Computed values

Formula  Space group  Theory  Result
ZnPd2PtO6  Cmmm, #65  r2SCAN meta-GGA  states at the Fermi level per eV per atom of its element (Zn 3d) 0.001; states at the Fermi level per eV per atom of its element (Pd 4d) 0.073; states at the Fermi level per eV per atom of its element (Pt 5d) 0.28; states at the Fermi level per eV per atom of its element (O 2p) 0.028
K3NaAg2As2  Pm, #6  r2SCAN+rVV10  hole mass (along c) 1.6 m_e; hole mass (along b) 1.8 m_e; hole mass (normal to the bc plane) 3.4 m_e